Calculated properties

| Compound | Case | Theory | Remark | Result |
|---|---|---|---|---|
| model native oxide of Mo: a-MoO3, 4.1 OH nm⁻² | MoCl5 adsorbed on a full inhibitor layer of bis(dimethylamino)dimethylsilane (bound by SiMe2(NMe2)2 + H* → SiC4H12N* + C2H7N; 2.0 per nm²), less one molecule per cell,, supercell area of 1.46 nm² | transition-state theory on HSE06-D3(BJ)//r2SCAN+rVV10 | not checked against measurements; it binds more strongly between the inhibitors; one patch of a glass that a learned potential made; rates may be too high at low temperature; with estimated vibrations | Arrhenius E_a for molecular desorption at 400 °C 1.37 eV; log10 of the rate constant for non-dissociative desorption in s⁻¹ at 250 °C 4.1; log10 of the rate constant for non-dissociative desorption in s⁻¹ at 400 °C 7.0; log10 of the rate constant for non-dissociative desorption in s⁻¹ at 550 °C 8.9 |
| a-SiO2 with a surface OH coverage of 4.1 per nm² | (tert-butylimido)tris(dimethylamido)tantalum adsorbed on a full inhibitor layer of (dimethylamino)trimethylsilane (bound by SiMe3(NMe2) + H* → SiC3H9* + C2H7N; 2.8 per nm²), less one molecule per cell,, 10 Pa gas pressure, 1.45 nm² cell | transition-state theory on r2SCAN+rVV10 | not checked against measurements; one patch of a glass that a learned potential made; the slab has a lower form; with estimated vibrations | base-10 logarithm of the equilibrium fractional coverage of the intact adsorbate at 250 °C, without reactions -9.4 |
| Si0.5Ge0.5(100)-(2×1):H (1 H per dimer atom) | reaction Si-H* + HfCp(NMe2)3 → Si-Hf(C5H5)(NMe2)2* + HNMe2 (HfCp(NMe2)3 = (cyclopentadienyl)tris(dimethylamido)hafnium), 10 Pa gas pressure, 1.22 nm² cell | transition-state theory on ωB97M-V//r2SCAN+rVV10 | r2SCAN+rVV10 missed its lab check on sticking probabilities; one random arrangement of the alloy; with estimated vibrations | log10 of the site-normalised net rate (s⁻¹) at 150 °C, parallel reactions not considered -3.0; log10 of the site-normalised net rate (s⁻¹) at 250 °C, parallel reactions not considered -2.9; log10 of the site-normalised net rate (s⁻¹) at 350 °C, parallel reactions not considered -2.8; log10 of the site-normalised net rate (s⁻¹) at 450 °C, parallel reactions not considered -2.7 |
| a-HfO2 with a surface OH coverage of 6.7 per nm² | reaction [C4H9S]* + ZnEt2 → Et* + [C4H9S]ZnEt (ZnEt2 = diethylzinc) at a full inhibitor layer of butanethiol (bound by BuSH + OH* → C4H9S* + H2O; 3.3 per nm²), 10 Pa gas pressure, 1.19 nm² cell | transition-state theory on r2SCAN+rVV10 | not checked against measurements; from a constrained structure, not a true saddle; in the adsorbed product the ligand only bridges to the surface; one patch of a glass that a learned potential made; the constraint may raise the top; with estimated vibrations | log10 of the site-normalised net rate (s⁻¹) at 150 °C, parallel reactions not considered -5.0; log10 of the site-normalised net rate (s⁻¹) at 250 °C, parallel reactions not considered -3.1; log10 of the site-normalised net rate (s⁻¹) at 350 °C, parallel reactions not considered -1.9 |
| hydroxylated monoclinic ZrO2(-111), with 4.5 bridging OH per nm² | reaction C2H5O* + H2O → EtOH + OH* at a full inhibitor layer of ethanol (bound by EtOH + OH* → C2H5O* + H2O; 4.5 per nm²), 1.33 nm² cell | r2SCAN+rVV10 | this method missed its lab check on layers' densities and losses | energy of the adsorbed products relative to the separated reactants -0.39 eV |
| clean (110) surface of tungsten | tetrakis(dimethylamido)zirconium adsorbed on a full inhibitor layer of aniline (bound by aniline → C6H6N* + ½ H2; 2.7 per nm²), supercell area of 1.48 nm² | transition-state theory on r2SCAN+rVV10 | not checked against measurements; with estimated vibrations | Arrhenius E_a for molecular desorption at 250 °C 0.90 eV; log10 A (s⁻¹), molecular desorption, 250 °C 19.0; log10 of the rate constant for non-dissociative desorption in s⁻¹ at 150 °C 8.2; log10 of the rate constant for non-dissociative desorption in s⁻¹ at 250 °C 10.3; log10 of the rate constant for non-dissociative desorption in s⁻¹ at 350 °C 11.7 |
| H-passivated Ge(100)-2×1 with each dimer atom bonded to one H | reaction Ge-H* + SiHCl3 → Ge-SiHCl2* + HCl, supercell area of 1.28 nm² | r2SCAN+rVV10 | - | d(Si–Ge) of the new bond in the product 2.37 angstrom |
| bare Cu(111) | reaction [C6H6N]* + HfCp2Me2 → Me* + [C6H6N]Hf(C5H5)2Me (HfCp2Me2 = bis(cyclopentadienyl)dimethylhafnium) at a full inhibitor layer of aniline (bound by aniline → C6H6N* + ½ H2; 5.4 per nm²), less one molecule per cell,, 1.48 nm² cell | r2SCAN+rVV10 | not checked against measurements; a surface atom is drawn up, over an unknown barrier; an inhibitor lifts off the surface, over an unknown barrier; from a constrained structure, not a true saddle | transition-state level, with the zero of energy at the separated reactants 1.17 eV; E_a from the adsorbed state 1.73 eV |
| amorphous Si2N2O slab bearing NH2 (1.7 nm⁻²), OH (3.4 nm⁻²) and NH (3.4 nm⁻²) | reaction N-H* + Hf(OtBu)4 → N-Hf(OtBu)3* + tBuOH (Hf(OtBu)4 = tetrakis(tert-butoxo)hafnium), supercell area of 1.18 nm² | ωB97M-V//r2SCAN+rVV10 | not checked against measurements; its edge-sharing tetrahedra may be unusually reactive; one patch of a glass that a learned potential made; the slab has a lower form | energy of the adsorbed products relative to the separated reactants -1.27 eV; energy of the separated products relative to the separated reactants -0.19 eV; reaction energy from the separated reactants to the separated products, with the surface annealed -0.47 eV; reaction energy for desorption of the gaseous product 1.08 eV |
| amorphous Si3N4 with 4.3 NH2 and 4.3 NH per nm² | reaction [C2H4S2]H* + Ru(EtCp)2 → [C2H4S2]Ru(EtCp)* + EtCpH (Ru(EtCp)2 = bis(ethylcyclopentadienyl)ruthenium) at a full inhibitor layer of 1,2-ethanedithiol (bound by ethanedithiol + NH2* → C2H5S2* + NH3; 3.4 per nm²), 1.16 nm² cell, gas at 10 Pa | transition-state theory on HSE06-D3(BJ)//r2SCAN+rVV10 | not checked against measurements; crowded by its periodic images; its edge-sharing tetrahedra may be unusually reactive; one patch of a glass that a learned potential made; the reference layer relaxed to a lower form; the slab has a lower form; with estimated vibrations | activation energy for reaction out of the adsorbed state from the Arrhenius equation at 250 °C 1.78 eV; log10 of the rate constant from the adsorbed state in s⁻¹ at 250 °C -3.4 |
| bare cubic TaN(100), distorted | MoO2Cl2 adsorbed on a full inhibitor layer of (dimethylamino)trimethylsilane (bound by SiMe3(NMe2) → SiC5H14N* + ½ H2; 1.9 per nm²), 1.54 nm² cell | transition-state theory on r2SCAN+rVV10 | not checked against measurements; its electronic state is in doubt; the ideal slab's distortion is peculiar to this cell; with estimated vibrations | Arrhenius E_a for molecular desorption at 400 °C 5.82 eV; log10 A (s⁻¹), molecular desorption, 400 °C 19.8; log10 of the rate constant for non-dissociative desorption in s⁻¹ at 250 °C -36.3; log10 of the rate constant for non-dissociative desorption in s⁻¹ at 400 °C -23.8; log10 of the rate constant for non-dissociative desorption in s⁻¹ at 550 °C -15.9 |
| AlN(0001), with NH2 on three in four of the top Al atoms and NH3 on the rest, carrying the product of N-H* + Ru(EtCp)(dmpd) → N-Ru(EtCp)* + Hdmpd | reaction Ru(EtCp)* + H2 → RuH* + EtCpH, 1.00 nm² cell | rev-vdW-DF2//r2SCAN+rVV10 | not checked against measurements; the polar slab has an unscreened field; the precursor's own reaction is doubtful | energy of the adsorbed products relative to the separated reactants 0.93 eV |
| bare Co(0001) | reaction C2H3O2* + H2 → AcOH + H* at a full inhibitor layer of acetic acid (bound by AcOH → C2H3O2* + ½ H2; 6.8 per nm²), 1.47 nm² cell | RPBE//r2SCAN+rVV10 | r2SCAN+rVV10 missed its lab check on layers' densities and losses; includes a rearrangement of the surface | E_a from the adsorbed state 0.22 eV |
| a-Al2O3 with a surface OH coverage of 7.2 per nm² | reaction O-H* + MoO2(acac)2 → O-MoO2(acac)* + Hacac (MoO2(acac)2 = bis(acetylacetonato)dioxomolybdenum) at a full inhibitor layer of bis(dimethylamino)dimethylsilane (bound by SiMe2(NMe2)2 + H* → SiC4H12N* + C2H7N; 1.8 per nm²), supercell area of 1.11 nm² | r2SCAN+rVV10 | an unconfirmed saddle; one patch of a glass that a learned potential made; the slab has a lower form | partial charge of the reacting H atom at the transition state from Bader analysis 0.64 e; partial charge of the reacting Mo atom at the transition state from Bader analysis 2.76 e |
| bare C54-TiSi2(001) | reaction Hf(MeCp)2Me(OMe) → Hf(MeCp)2Me* + OMe* (Hf(MeCp)2Me(OMe) = methoxo(methyl)bis(methylcyclopentadienyl)hafnium), 1.57 nm² cell, gas at 10 Pa | transition-state theory on r2SCAN+rVV10 | this method missed its lab check on sticking probabilities; a lower, reacted state exists; the saddle may be that of another motion; the slab has a lower form | lg(A/s⁻¹) for the forward reaction of the adsorbed reactant, T = 250 °C 12.6; log10 of the rate constant from the adsorbed state in s⁻¹ at 250 °C 10.6 |
| clean TiN(100) | reaction 2 CH3SO3* → C2H6SO3* + SO3* at a full inhibitor layer of methanesulfonic acid (bound by MeSO3H → CH3SO3* + ½ H2; 5.6 per nm²), supercell area of 1.78 nm² | RPBE//r2SCAN+rVV10 | r2SCAN+rVV10 missed its lab check on layers' densities and losses; other bonds change too; the products may lie far above their lowest places | ΔE_r (products adsorbed on the surface) 1.99 eV |
| clean (111) surface of rhodium | MoF6 adsorbed, supercell area of 0.99 nm² | r2SCAN+rVV10 | r2SCAN+rVV10's magnetism here may be an artefact | adsorption energy for molecular (undissociated) adsorption, negative if favourable -1.58 eV |
| Si(100)-(2×1), with one H on each dimer atom, carrying the product of Ru(chd)(CO)3 → Ru(chd)(CO)2* + CO | reaction RuH(chd)(CO)2* + H2 → RuH(chd)(CO)(H2)* + CO, 10 Pa gas pressure, 1.18 nm² cell | transition-state theory on optB88-vdW//r2SCAN+rVV10 | not checked against measurements; an unconfirmed saddle; other bonds change too; the saddle may be that of another motion; with estimated vibrations | log10 of the site-normalised net rate (s⁻¹) at 150 °C, parallel reactions not considered -19.0; log10 of the site-normalised net rate (s⁻¹) at 250 °C, parallel reactions not considered -14.9; log10 of the site-normalised net rate (s⁻¹) at 350 °C, parallel reactions not considered -12.1; log10 of the site-normalised net rate (s⁻¹) at 450 °C, parallel reactions not considered -10.1 |
| (2×2) oxygen-covered Ru(0001) surface (¼ ML in threefold hcp sites) | reaction HfCp(NMe2)3 → Hf(C5H5)(NMe2)2* + NMe2* (HfCp(NMe2)3 = (cyclopentadienyl)tris(dimethylamido)hafnium), supercell area of 1.01 nm² | rev-vdW-DF2//r2SCAN+rVV10 | r2SCAN+rVV10 missed its lab check on barriers; crowded by its periodic images; the adsorbed molecule has a nearly broken bond | E_a from the adsorbed state 0.38 eV |
| bare Mo(110) | H2 adsorbed on a full inhibitor layer of (diethylamino)trimethylsilane (bound by SiMe3(NEt2) → C4H10N* + SiC3H9*; 1.3 per nm²), 1.54 nm² cell, gas at 10 Pa | transition-state theory on r2SCAN+rVV10 | this method missed its lab check on layers' densities and losses | base-10 logarithm of the equilibrium fractional coverage of the intact adsorbate at 250 °C, without reactions -8.4 |
| amorphous WO3 with 4.1 OH per nm² (a model of tungsten's native oxide) | H2O adsorbed on a full inhibitor layer of butylphosphonic acid (bound by BuPO3H2 + OH* → PC4H10O3* + H2O; 1.4 per nm²), 1.46 nm² cell | HSE06-D3(BJ)//r2SCAN+rVV10 | r2SCAN+rVV10 missed its lab check on layers' densities and losses; one patch of a glass that a learned potential made | adsorption energy for molecular (undissociated) adsorption, negative if favourable -0.60 eV |